Simulation summary

Calculations on SiH2(NHtBu)2 adsorbed on α-cristobalite SiO2(101) with 4.9 F per nm² (molecularly adsorbed at 0.61 per nm²) with r²SCAN+rVV10 yield a net Bader charge on the adsorbate of 0.05 e and a vacuum level shift on adsorption of -0.35 eV.
With r²SCAN+rVV10, we obtain for RuCp2 adsorbed on Cu(100), with half a layer of Cl in fourfold hollows (c(2×2)) (molecularly adsorbed at 0.99 per nm²) a net Bader charge on the adsorbate of 0.13 e and a work function change on adsorption of -0.70 eV.
With rev-vdW-DF2, we obtain for HCO on C2H5/Ru(10-15) at a precoverage of 5.9 C2H5/nm² (1.35 nm² of surface per periodic cell) (remark: the layer rearranges into a higher form than its reference, and a lower one may exist; the layer has a lower arrangement that the search missed; the search may have missed a lower arrangement of the layer) a net Bader charge on the adsorbate of -0.82 e, a work function change on adsorption of 0.11 eV and a highest harmonic wavenumber of the adsorbate of 1929 cm-1.
With rev-vdW-DF2, we obtain for NiCl2(ads) on (Ni,Si)-terminated NiSi(111) with H preadsorbed at 2.6 nm⁻² (1.16 nm² of surface per periodic cell) (remark: the layer rearranges into a higher form than its reference, and a lower one may exist; it may split as it lands) a net Bader charge on the adsorbate of -1.05 e, a work function change on adsorption of 0.21 eV and a highest harmonic wavenumber of the adsorbate of 291 cm-1.
Calculations on HNMe2 adsorbed on bare diamond(100), with symmetric dimers (2×1) (coverage 0.99 per nm², intact) with r²SCAN+rVV10 (remark: electrons probably enter the slab's conduction band, so it's sensitive to the cell and method) yield a net Bader charge on the adsorbate of 0.36 e and a vacuum level shift on adsorption of -1.37 eV.
With rev-vdW-DF2, we obtain for I-precovered (5.9 atoms/nm²), Si-terminated C54-TiSi2(111) with adsorbed SiH2I (1.36 nm² of surface per periodic cell) (remark: the layer has a lower arrangement that the search missed) a net Bader charge on the adsorbate of 0.01 e, a work function change on adsorption of 0.05 eV and a highest harmonic wavenumber of the adsorbate of 2157 cm-1.
With rev-vdW-DF2, we obtain for cyclo[CCH2CH2CHCHCH2CH2CH] coadsorbed with 3.7 preadsorbed O atoms per nm² on Ir(211) (1.09 nm² of surface per periodic cell) a net Bader charge on the adsorbate of -0.01 e, a work function change on adsorption of -1.25 eV and a highest harmonic wavenumber of the adsorbate of 3025 cm-1.
With r²SCAN+rVV10, we obtain for XeF2 adsorbed on fluorinated anatase TiO2(101), with 5.2 terminal F and 5.2 bridging F per nm² (coverage 0.86 per nm², intact) a net Bader charge on the adsorbate of 0.01 e and a vacuum level shift on adsorption of -0.09 eV.
Calculations on HfH(NH2)CpCl2 adsorbed on Hf/N-terminated HfN(100) with rev-vdW-DF2 yield a net Bader charge on the adsorbate of -0.98 e, a work function change on adsorption (one adsorbate per 1.03 nm²) of 0.25 eV and a highest harmonic wavenumber of the adsorbate of 3434 cm-1.
With rev-vdW-DF2, we obtain for Mo(N(CH3)2)4 adsorbed on Si-terminated tetragonal MoSi2(112) precovered with 4.8 I per nm² (1.65 nm² of surface per periodic cell) (remark: includes a transfer of charge that depends on the cell, and is probably overstated) a net Bader charge on the adsorbate of 0.65 e, a work function change on adsorption of -1.96 eV and a highest harmonic wavenumber of the adsorbate of 3044 cm-1.
With rev-vdW-DF2, we obtain for PtF6 adsorbed on Si-terminated PtSi(011) (axes b < a < c) precovered with 3.8 N(CH3)2 per nm² (1.58 nm² of surface per periodic cell) (remark: includes a transfer of charge that depends on the cell, and is probably overstated; an adsorbed state may be short-lived; only a state on top of the layer, and a chemisorbed one may have been missed) a net Bader charge on the adsorbate of -1.36 e, a work function change on adsorption of 2.85 eV and a highest harmonic wavenumber of the adsorbate of 607 cm-1.
With rev-vdW-DF2, we obtain for CH2CHC adsorbed on Al-terminated D023-ZrAl3(110) a net Bader charge on the adsorbate of -2.25 e, a work function change on adsorption (one adsorbate per 1.47 nm²) of -0.01 eV and a highest harmonic wavenumber of the adsorbate of 3016 cm-1.